We ran DFT-PBEsol on orthorhombic HfO8Ti2Zr in #35 and found that its harmonic mean of the directional hole effective masses is 2.476 m0.
When monoclinic ordered Sn0.75Ge0.25O in #12 (uniaxial ε_[001] = +3%, ε⊥ = 0) is calculated with rev-vdW-DF2, the harmonic mean of the directional hole effective masses is 2.371 m0, the energy relative to the unstrained structure is 0.941 meV per atom and the uniaxial stress σ (positive in tension) is 0.842 GPa.
We ran GFN1-xTB (tight binding) on rhombohedral AgCl2Cu in #166 (remark: doubtful) and found that its harmonic mean of the directional hole effective masses is 3.241 m0.
We ran PBE+D3(BJ) on monoclinic MoSSe4Te3W3 in #6 (applied [100]–[010] shear of +3.38%) and found that its harmonic mean of the directional hole effective masses is 1.112 m0, its energy relative to the unstrained structure is 5.533 meV per atom and its shear stress σs is 2.484 GPa.
When Pb2ZrTiO6 in I4/m (+2% biaxial strain in the (110) plane, other dimensions held) is calculated with DFT-PBEsol (remark: doubtful), the harmonic mean of the directional hole effective masses is 0.500 m0.
When trigonal germanium carbide in #156 ((0001) in-plane biaxial strain of -3%) is calculated with DFT-r2SCAN, the harmonic mean of the directional hole effective masses is 0.455 m0, the energy relative to the unstrained structure is 36.68 meV per atom and the average in-plane stress (σxx + σyy)/2 (tensile > 0) is -17.46 GPa.
When monoclinic Al2B2GaN5 in #8 is calculated with DFT-PBEsol (remark: doubtful), the harmonic mean of the directional hole effective masses is 0.835 m0.
When TiGeO4 in Pmn21 is calculated with LDA+U, the harmonic mean of the directional hole effective masses is 1.572 m0.
We ran DFT-PBE on KLiTaNbO6 in R3 and found that its harmonic mean of the directional hole effective masses is 1.597 m0.
When trigonal ordered Ga0.75Al0.25P in #156 (ε_[0001] = -1%, uniaxial) is calculated with rSCAN, the harmonic mean of the directional hole effective masses is 0.320 m0, the energy relative to the unstrained structure is 1.226 meV per atom and the uniaxial stress σ (positive in tension) is -1.850 GPa.
When orthorhombic tantala in #59 (-1.5% biaxial strain parallel to (010), zero out-of-plane strain) is calculated with DFT-PBEsol, the harmonic mean of the directional hole effective masses is 2.039 m0.
When monoclinic Ga8S3Se3Te2 in #8 is calculated with mBJ, the harmonic mean of the directional hole effective masses is 0.518 m0.
We ran DFT-PBEsol on GaAl2B3N6 in Cm (+3% uniaxial strain along [100], other dimensions held) and found that its harmonic mean of the directional hole effective masses is 0.789 m0, its energy relative to the unstrained structure is 9.608 meV per atom and its uniaxial stress σ (positive in tension) is 11.48 GPa.
When orthorhombic O2SZn3 in #44 (at 3 GPa) is calculated with DFT-PBEsol (remark: doubtful), the harmonic mean of the directional hole effective masses is 0.272 m0.
When monoclinic Br2NbSe2 in #12 ((001) in-plane biaxial strain of +1.2%) is calculated with PBE+D3(BJ) (remark: doubtful), the harmonic mean of the directional hole effective masses is 1.583 m0.
We ran AM05 on cubic CaKNbO6Zr in #216 (remark: doubtful) and found that its harmonic mean of the directional hole effective masses is 1.353 m0.
When monoclinic NaOH in P21/m is calculated with DFT-PBEsol (remark: doubtful), the harmonic mean of the directional hole effective masses is 1.291 m0.
We ran DFT-r2SCAN on Cs2BaSnI6 in P4/m and found that its harmonic mean of the directional hole effective masses is 0.389 m0.
When a free-standing 2D crystal of ordered Sn0.5Ge0.5Te (strained +1% along both in-plane axes) is calculated with DFT-PBEsol, the harmonic mean of the directional hole effective masses is 0.111 m0, the energy relative to the unstrained structure is 1.560 meV per atom and the avg. in-plane σ2D (tension > 0) is 0.585 N/m.
When monoclinic MgPb4S3Se2 in #8 is calculated with DFT-r2SCAN, the harmonic mean of the directional hole effective masses is 0.232 m0.
When alpha-GeSe in Pnma (+1.5% uniaxial strain along [001]) is calculated with rSCAN, the harmonic mean of the directional hole effective masses is 1.002 m0.
We ran vdW-DF on monoclinic Cd2MgSe3 in #4 (ε_[010] = -1%, uniaxial) and found that its harmonic mean of the directional hole effective masses is 0.378 m0.
We ran PBE+D3(BJ) on monoclinic ordered Ge0.2Si0.8C in #8 (at 12 GPa) and found that its harmonic mean of the directional hole effective masses is 0.486 m0.
When trigonal In4SSe2Te in #156 is calculated with PBE+D3(BJ) (remark: doubtful: the gap is so narrow that the bands may be inverted), the harmonic mean of the directional hole effective masses is 0.188 m0.